| compound | space group | case | method | remark | result |
|---|---|---|---|---|---|
| w-aluminum nitride | - | Br substitutional on N | r2SCAN | this charge state isn't settled | distance from the Br atom to its nearest neighbour, Al (charge 0) 2.33 Å; displacement of the Br atom from the lattice site (charge 0) 0.11 Å; distance from the Br atom to its nearest neighbour, Al (charge -1) 2.34 Å; displacement of the Br atom from the lattice site (charge -1) 0.08 Å |
| isolated system of one neutral argon atom and one neutral tantalum atom | - | head-on impact, CM-frame energies, lowest electronic state obtained | scalar-relativistic LDA | not checked against measurements; lacks spin-orbit coupling, which matters here | distance of closest approach (at 1 eV) 2.101 Å; distance of closest approach (at 3 eV) 1.894 Å; distance of closest approach (at 10 eV) 1.631 Å; distance of closest approach (at 30 eV) 1.368 Å; distance of closest approach (at 100 eV) 1.075 Å |
| the aqueous cleavage of the Si-N bond of Si(NHSiH3)2(NH2)-NHSiH3 (a cluster model of silicon nitride) by acid hydrolysis with H3O⁺ | - | 3 further explicit waters, etchant at 1 mol/L, associative path | ωB97M-V/SMD//B3LYP-D4 | this method missed its lab check; no saddle was found, so a constrained structure stands in for it | electronic energy of the first transition state relative to the separated reactants (Si-O forms) -53.5 kJ/mol |
| amorphous In-Ga-Zn oxide (In:Ga:Zn = 2:1:1) | - | O atom (bonded to 3 In; 3.49 Å from the defect) at interstitial H (charge +1; as a hydroxyl; nearest metals Ga at 2.3 Å, Zn at 2.5 Å, In at 2.7 Å, Ga at 2.7 Å and Zn at 2.8 Å) | LAK on r²SCAN geometries | such values missed their lab check; a learned potential made the glass | quadrupole coupling C_Q of ¹⁷O 4.46 MHz |
| wurtzite ZnO alloyed with Li and B at 16.7% and 16.7% of the cation sites, respectively | - | no applied stress, one SQS realization with cell contents Zn₃₂Li₈B₈O₄₈ | PBEsol | not checked against measurements | electromechanical coupling kt² 9.4 % |
| cadmium metal | P6₃/mmc | extrinsic-type stacking fault on the (0001) plane | LDA on r²SCAN geometries | not checked against measurements | fault energy 116 mJ/m² |
| diamond-cubic germanium | - | H at a substitutional site, charge state -3, off-site H (interstitial–vacancy-like), free-carrier scattering neglected, defect concentration 1×10²⁰ cm⁻³ | r²SCAN + T-matrix and Boltzmann transport | this method missed its lab check on dopants that give free carriers; rough, as its electronic state depends on the k-points; rough, as an atom is too loosely held to be harmonic; sensitive to a small gap between the defect's levels | mean phonon-defect scattering rate from the mass change alone (0.5 THz) 0.010 ns⁻¹; mean phonon-defect scattering rate from the mass change alone (1 THz) 0.16 ns⁻¹; mean phonon-defect scattering rate from the mass change alone (1.5 THz) 0.89 ns⁻¹; mean phonon-defect scattering rate from the mass change alone (2 THz) 4.9 ns⁻¹; mean phonon-defect scattering rate from the mass change alone (3 THz) 33 ns⁻¹; mean phonon-defect scattering rate from the mass change alone (4 THz) 54 ns⁻¹ |
| a-HfO₂ (6.7 OH/nm²) | - | bis(cyclopentadienyl)dimethylhafnium adsorbed on a full inhibitor layer of acetic acid (bound by AcOH + OH* → C2H3O2* + H2O; 6.7 per nm²), 1.19 nm² surface unit cell | HSE06-D3(BJ)//r²SCAN+rVV10 | not checked against measurements; one patch of a glass that a learned potential made | molecular adsorption energy (negative if bound) -0.83 eV |
| zinc-blende cadmium(II) sulfide | - | Li substitutional on Cd | HSE06 | not checked against measurements | transition level above valence band (+1/-1) 0.42 eV; transition level below conduction band (+1/-1) 1.69 eV |
| α-Al2O3 | R-3c | Si on Al's site next to a vacancy of O, charge 0, spin 1/2, about C1 symmetry, nucleus: Al with 5 O at 1.87 to 2.05 Å, 3.11 Å from the atom with the most spin | HSE06 | this charge is never the stable one; the isotropic part lacks core polarization | principal ²⁷Al hyperfine value (smallest in size) 470 MHz; principal ²⁷Al hyperfine value (middle in size) 471 MHz; principal ²⁷Al hyperfine value (largest in size) 528 MHz |
| a-In-Zn-O (cation ratio In:Zn = 1:2) | - | O atom (bonded to 2 In and 2 Zn; to 2 In and 1 Zn without the defect; 1.76 Å from the defect) at interstitial H (charge -1; as a hydroxyl; nearest metals Zn at 2.4 Å, In at 2.4 Å, In at 2.8 Å, Zn at 3.0 Å and In at 3.0 Å) | r2SCAN | not checked against measurements; a learned potential made the glass; it may ionize in a larger cell; metals trap two of the electrons, and in HSE06 such forms are almost never as stable as charge +1; without the cell's charged background, about 0.2 eV higher per unit of positive charge; with the core hole its sign may differ | initial-state O 1s binding-energy shift (relative to its element's mean in the defect-free film) -0.49 eV; initial-state O 1s binding-energy shift (relative to the same atom without the defect) 0.13 eV |
| the aqueous cleavage of the Si-O bond of SiH2(OSiH3)-OSiH3 (a cluster model of hydrogen silsesquioxane) by HF | - | 3 further explicit waters, etchant at 1 mol/L, associative path | PBE0-D3(BJ)/SMD//B3LYP-D4 | this method missed its lab check | Gibbs energy of the reactant complex relative to the separated reactants (25 °C) 30.0 kJ/mol; Gibbs energy of the first transition state relative to the separated reactants (Si-F forms and 2 H transfers, 25 °C) 50.4 kJ/mol; Gibbs energy of the intermediate relative to the separated reactants (adduct, 25 °C) 45.7 kJ/mol; Gibbs energy of the second transition state relative to the separated reactants (Si-O breaks and 2 H transfers, 25 °C) 44.8 kJ/mol; Gibbs energy of the product complex relative to the separated reactants (25 °C) 27.7 kJ/mol |
| amorphous InGaZnO4 (cooled at 3 K/ps) | - | O atom (bonded to 1 In and 2 Ga; 3.60 Å from the defect) at an O vacancy (charge 0; the missing O was bonded to 2 Ga and 1 Zn; nearest metals Ga at 1.4 Å, Zn at 1.4 Å, Ga at 2.1 Å, Zn at 3.5 Å and Zn at 3.6 Å) | HSE06 on r²SCAN geometries | such values missed their lab check; a learned potential made the glass | quadrupole coupling C_Q of ¹⁷O 5.42 MHz |
| L12 scandium trialuminide | - | - | PBEsol | not checked against measurements | squared Drude plasma energy 33.3 eV² |
| A-lanthanum(III) oxide | - | B interstitial | HSE06 | - | distance from the B atom to its nearest neighbour, O (charge +3) 1.38 Å; distance from the B atom to its nearest neighbour, O (charge -1) 1.36 Å; distance from the B atom to its nearest neighbour, O (charge -3) 1.42 Å |
| polar o-phase (Pca21) ZrO₂ (001) film with 6 layers of metal ions and vacuum on both sides | - | polar c axis, 1 O²⁻ moved from the negative face to the positive face per 1×2 surface supercell of 53 Å² | PBEsol on r²SCAN+rVV10 geometries | not checked against measurements; rough, as the bare film leaves this phase | energy change from the bare film (per pair of charges put on the faces, negative if favorable) 1.371 eV |
| polar orthorhombic (Pca21) ZrO2 with Sr on 6.25% of the cation sites and compensating vacancies on 3.12% of the O sites, with the dopants filling adjacent cation planes in turn, normal to the polar phase's c axis | - | stress-free, Zr30Sr2O62 cell, uniform polarization reversal with oxygen crossing the cation planes, through Pbcm | PBEsol | not checked against measurements | switching barrier 132.2 meV per formula unit; energy of the reversed state relative to the start, with the dopants left in place -0.1 meV per formula unit; spontaneous polarization (half the charge switched along c) 60.6 μC/cm² |
| CHF3 adsorbed on bare Ir(111) | - | coverage 0.98 per nm², intact | r²SCAN+rVV10 | this method missed its lab check | adsorption energy (negative if bound) -0.28 eV |
| rutile TiO2 with 4 interstitial H and 1 Ti vacancy in 16 formula units | - | most stable of the configurations tested, unstressed, monoclinic Cm | PBEsol | not checked against measurements | computed band gap 2.01 eV |
| an isolated pair of neutral Al and Hg atoms | - | lowest electronic state found, spin-unrestricted | scalar-relativistic r²SCAN | - | expectation value of S² (0.6 Å apart) 0.76; expectation value of S² (0.7 Å apart) 0.76; expectation value of S² (0.8 Å apart) 0.76; expectation value of S² (0.9 Å apart) 3.77; expectation value of S² (1 Å apart) 3.76; expectation value of S² (1.1 Å apart) 3.76 |
| isolated system of one neutral silicon atom and one neutral rubidium atom | - | spin treatment: unrestricted, state: lowest found | scalar-relativistic r²SCAN | - | expectation value of S² (0.5 Å apart) 3.76; expectation value of S² (0.6 Å apart) 8.75; expectation value of S² (0.7 Å apart) 3.76; expectation value of S² (0.8 Å apart) 3.77; expectation value of S² (0.9 Å apart) 3.77; expectation value of S² (1 Å apart) 3.78 |
| the gas-phase reaction Ir(iPr-amd)(CO)2 → Ir(CO)2 + iPr-amd | - | iPr-amd: N,N'-diisopropylacetamidinato | PBE0-D3(BJ) | - | shortest Ir-N distance to the leaving ligand in the reactant 2.070 Å; longest Ir-N distance to the leaving ligand in the reactant 2.076 Å; total Wiberg-Mayer bond order to the leaving ligand 0.81; Bader charge on the leaving ligand in the reactant -0.38 e; electronic dissociation energy to unrelaxed fragments 568 kJ/mol |
| CaF2 | Fm-3m | (110) surface, fluorite-type structure, 15.4 Å slab, with a stepped cut in a cell of 3.84 × 10.87 Å, for the outermost F atom | r2SCAN | - | Bader charge -0.86 e; shortest F-Ca distance 2.353 Å |
| dried amorphous SiO₂ surface with strained, exposed Si and a free OH density of 1.4 nm⁻² | - | Hf atom (in HfI4; bonded to 4 I, and to O of the surface) of reacted HfI4 (inserted into a surface Si-O bond), surface coverage 0.69 nm⁻² | r²SCAN+rVV10 | one small patch, and a learned potential made the glass; the surface is metastable, as it has a lower form; other products may be lower | shortest bond length Hf-I 2.71 Å; longest bond length Hf-I 3.10 Å; bond length Hf-O (to the surface) 1.94 Å; height above the adsorbate-free surface's top heavy atom 1.7 Å |